{"compound": "3-layer stack of GaSe in AbbA BaaB AbbA stacking", "system": "sites lettered from the bottom, anions in capitals", "method": "rev-vdW-DF2", "remark": "not checked against measurements", "valence band maximum relative to the vacuum above [eV]": -5.529, "conduction band minimum relative to the vacuum above [eV]": -4.364}
{"compound": "Cl atom transfer from adsorbed SiCl3CH3 to the Si-terminated CoSi2(111) surface, leaving SiCl2CH3*", "method": "rev-vdW-DF2", "remark": "not checked against measurements", "reaction energy (each species adsorbed separately) [eV]": -0.64}
{"compound": "reaction TiBr4* + AlCl3* → AlBrCl3* + TiBr3* on the Al-terminated Al3Ti(110) surface", "method": "harmonic transition-state theory on r2SCAN+rVV10//rev-vdW-DF2", "remark": "the same calculation in rev-vdW-DF2 missed its lab check on barriers; may include the slab's own magnetism; the program warned about an electronic state; close to its periodic image, so may depend on the cell's size", "log10 of the forward rate constant in s⁻¹ (200 °C, per site at unit coverages)": 1.6, "log10 of the forward rate constant in s⁻¹ (300 °C, per site at unit coverages)": 3.5, "log10 of the forward rate constant in s⁻¹ (400 °C, per site at unit coverages)": 5.0, "log10 of the backward rate constant in s⁻¹ (300 °C, per site at unit coverages)": 11.1}
{"compound": "F solute at the fcc Cu Σ3 (111)[1-10] STGB (coherent twin)", "system": "substituting for Cu, 1.51 solute atoms per nm²", "method": "PBEsol + Landauer transport", "remark": "the same calculation in r2SCAN missed its lab check on pure metals' clean boundaries; the solute hardly binds there; the solute's site lies off the boundary plane; may not be converged", "specific resistance added to the clean boundary's [fΩ m²]": 0.153, "specific resistance [fΩ m²]": 0.179, "mean electron reflection probability [%]": 16.7, "Landauer conductance per area [×10¹⁵ S/m²]": 0.9286}
{"compound": "monoclinic hafnium oxide", "space_group": "P2_1/c", "system": "C_{i} center, charge +4, C1 symmetry, atom: the defect's C, with 4 O and 4 Hf as neighbours", "method": "r2SCAN", "remark": "the structure may be metastable in r2SCAN", "single-atom (Einstein) wavenumber (stiffest axis, with all other atoms held) [cm-1]": 1000, "single-atom (Einstein) wavenumber (middle axis, with all other atoms held) [cm-1]": 928, "single-atom (Einstein) wavenumber (softest axis, with all other atoms held) [cm-1]": 885}
{"compound": "Ge(111) with a monolayer of Cl (one on each outermost Ge atom)", "system": "etch step (*Ge)3GeCl + MeOH(g) → (*Ge)3Ge(OCH3) + HCl(g) (MeOH replacing Cl), 1.25 nm² cell", "method": "r2SCAN+rVV10", "remark": "so low a frequency is only rough", "lower bound on the transition state's imaginary frequency [cm-1]": 71}
{"compound": "indium zinc oxide (amorphous, 1 In per 1 Zn)", "system": "In atom (bonded to 5 O; 2.18 Å from the defect) at an O vacancy (charge +2; the missing O was bonded to 3 In and 1 Zn; nearest metals Zn at 2.1 Å, In at 2.2 Å, In at 2.5 Å, In at 2.7 Å and Zn at 3.4 Å)", "method": "r2SCAN", "remark": "not checked against measurements; a learned potential made the glass; without the cell's charged background, about 0.2 eV higher per unit of positive charge; with the core hole its sign may differ", "initial-state In 1s binding-energy shift (relative to its element's mean in the defect-free film) [eV]": 0.19, "initial-state In 1s binding-energy shift (relative to the same atom without the defect) [eV]": 0.39}
{"compound": "reaction Si3H8* + I* → SiH3SiH2SiH2* + HI* on Si-terminated TaSi2(10-12)", "method": "harmonic transition-state theory on rev-vdW-DF2", "remark": "this method missed its lab check on barriers; the surface itself rearranges; only an estimate, as no saddle converged", "log10 of the forward rate constant in s⁻¹ (200 °C, per site at unit coverages)": 2.7, "log10 of the forward rate constant in s⁻¹ (300 °C, per site at unit coverages)": 4.4, "log10 of the forward rate constant in s⁻¹ (400 °C, per site at unit coverages)": 5.5}
{"compound": "HZO", "space_group": "Pc", "system": "F_{O} center, polar orthorhombic phase, Hf and Zr in alternate (001) planes, charge 0, spin 1/2, on the O site with 1 Hf and 2 Zr at a mean 2.11 Å, about C1 symmetry, nucleus: O with 2 Zr at 2.01 to 2.21 Å and 1 Hf at 2.09 Å, 2.21 Å from the atom with the most spin", "method": "r2SCAN on HSE06 geometries", "remark": "in a test radical the isotropic part was over 25% off the all-electron value", "isotropic ¹⁷O hyperfine coupling a [MHz]": -7.81, "axial ¹⁷O hyperfine coupling b (A∥ = a + 2b) [MHz]": -3.43}
{"compound": "interstitial H in amorphous In-Sn-O with an In/Sn atomic ratio of 9/1", "system": "153-atom sample no. 5", "method": "HSE06 (relaxed in HSE06)", "remark": "a learned potential made the glass; not checked against measurements; the RPA puts such levels lower in energy", "transition level below conduction band (+1/-1, between each charge's most stable site, counting only the hydride at -1) [eV]": -1.50, "transition level below conduction band (+1/-1, between each charge's most stable site) [eV]": -1.19}
{"compound": "gaseous WSCl⁺", "system": "triplet, cation of: chlorosulfidotungsten", "method": "r2SCAN-D4//ωB97X-D3(BJ)", "remark": "the singlet is spin-contaminated, so the true gap is probably about twice this", "electronic energy of the singlet relative to the triplet [eV]": 0.25}
{"compound": "ferroelectric o-phase (Pca21) Hf0.5Zr0.5O2 (001) layer between two grounded W (110) contacts", "system": "8 cation planes thick, ordered alloy, bcc W strained to fit the film, abrupt single-domain model, polarization counted from cubic fluorite, with Al in place of all the outermost cations and 1/2 O removed for each outermost cation at its top interface, at the top electrode", "method": "PBEsol with a finer k-mesh on r2SCAN+rVV10 geometries", "remark": "the same calculation in r2SCAN+rVV10 missed its lab check; includes any change in the interface's bonding", "change in the electron barrier on polarization switching (pointing away from the electrode minus toward it) [eV]": 0.84}
{"compound": "amorphous SiO2 surface with a free OH density of 1.4 nm⁻²", "system": "one impact of a neutral 25 eV Ar atom, incident along the normal, on a line that passes 1.52 Å from O 3.6 Å below the top and 1.12 Å from O 6.3 Å below the top, slab at 0 K, depths below the host's highest atom, negative above it", "method": "r2SCAN molecular dynamics", "remark": "one trajectory, not a mean; a learned potential made the glass", "distance from the projectile to its nearest atom (at 1.2 fs) [Å]": 3.35, "distance from the projectile to its nearest atom (at 7.1 fs) [Å]": 3.01, "distance from the projectile to its nearest atom (at 13 fs) [Å]": 2.78, "distance from the projectile to its nearest atom (at 19 fs) [Å]": 2.71, "distance from the projectile to its nearest atom (at 24.9 fs) [Å]": 2.53, "distance from the projectile to its nearest atom (at 31 fs) [Å]": 2.07}
{"compound": "the gas-phase dissociative ionization e⁻ + RuI(CO)3 → Ru(CO)3⁺ + I + 2 e⁻", "method": "CCSD(T)//ωB97X-D3(BJ)", "remark": "not checked against measurements", "thermochemical threshold energy at 0 K [eV]": 9.94}
{"compound": "gaseous AlFCl2", "system": "name: dichlorofluoroaluminium", "method": "CCSD(T)//ωB97X-D3(BJ)", "vertical ionization energy [eV]": 12.43, "adiabatic ionization energy [eV]": 11.80}
{"compound": "amorphous Si3N4 with 4.3 NH2 and 4.3 NH per nm²", "system": "reaction N-H* + SiH3Cl → N-SiH3* + HCl, 1.16 nm² cell, gas at 10 Pa", "method": "transition-state theory on r2SCAN+rVV10", "remark": "this method missed its lab check on sticking probabilities; its edge-sharing tetrahedra may be unusually reactive; one patch of a glass that a learned potential made; the adsorbed by-product has given its proton to another atom; the slab has a lower form", "log10 of the reverse rate constant in s⁻¹ (250 °C)": 5.5}
{"compound": "bilayer of α-In2Se3-type In2S3 (fourfold side down) on α-In2Se3-type In2S3 (fourfold side up) in AcBbA AcCbA stacking", "system": "sites lettered from the bottom, anions in capitals", "method": "r2SCAN+rVV10", "remark": "not checked against measurements; a layer's own planes slip at some shifts, so it may keep its form only by symmetry", "energy relative to AcBbA BaAcB stacking [meV per unit cell]": 90.32, "interlayer spacing between the facing atomic planes [Å]": 3.796}
{"compound": "the gas-phase dissociative electron attachment e⁻ + ZrOBr2 → ZrBr2 + O⁻", "method": "r2SCAN-D4//ωB97X-D3(BJ)", "remark": "not checked against measurements", "thermochemical threshold energy at 0 K [eV]": 6.09}
{"compound": "P21/c ZrO2 with 3.12% of the cations replaced by Lu and 3.12% by Ta", "system": "stress-free, one quasi-random Zr30LuTaO64 cell", "method": "LDA", "remark": "not checked against measurements", "shortest edge of the pseudocubic cell [Å]": 5.084, "middle edge of the pseudocubic cell [Å]": 5.181, "longest edge of the pseudocubic cell [Å]": 5.238}
{"compound": "indium gallium oxide (amorphous, 2 In per 1 Ga)", "system": "In atom (neighbours O at 2.09, 2.10, 2.17 and 2.26 Å; H at 1.77 Å; nearest metal In at 3.24 Å; 1.77 Å from the defect) at an O vacancy holding one H (charge +1; as H on metal; the missing O was bonded to 2 In and 1 Ga; nearest metals In at 1.9 Å, In at 2.1 Å, Ga at 2.6 Å, Ga at 3.1 Å and Ga at 3.3 Å)", "method": "HSE06 on r2SCAN geometries", "remark": "such values missed their lab check, which had only other elements; a learned potential made the glass", "quadrupole coupling C_Q of ¹¹⁵In [MHz]": -206, "field-gradient asymmetry η": 0.51}
{"compound": "gas-phase dissociation PHEt → PEt + H", "method": "r2SCAN-D4//ωB97X-D3(BJ)", "remark": "not checked against measurements", "bond dissociation energy at 0 K [eV]": 3.17}
{"compound": "HfO2/SiO2 gate stack on Si0.75Ge0.25(001) biaxially strained to Si", "system": "O atom (bonded to 1 Si at 1.64 Å and 1 Hf at 1.96 Å with an angle of 128°; 2.0 Å into the amorphous SiO2 from the SiO2/HfO2 interface nearest the channel's upper face) in a stack", "method": "HSE06", "remark": "one small model of the interface; the alloy is an ordered stand-in", "intrinsic-atomic-orbital (IAO) charge of O (ground state) [e]": -0.84}
{"compound": "nickel monoaluminide", "space_group": "Pm-3m", "system": "In_{Ni} center, rich limits set by the pure elements or spontaneous vacancies, ignoring other compounds", "method": "PBEsol on r2SCAN geometries", "remark": "not checked against measurements", "solution energy (Ni-rich, In from bulk In) [eV]": 3.13, "solution energy (Al-rich, In from bulk In) [eV]": 2.01}
{"compound": "a 6-atom Bi cluster on Si(111), with one H on each top Si atom", "system": "lowest heaped or upright form", "method": "r2SCAN+rVV10", "shortest Bi-Bi distance within the cluster [Å]": 3.00, "shortest distance to a surface H atom [Å]": 2.79, "net Bader charge on the cluster [e]": 0.11, "net Hirshfeld spin moment on the cluster [μB]": 0.0, "adhesion energy against the free cluster frozen in this shape (positive if bound) [eV]": 0.69}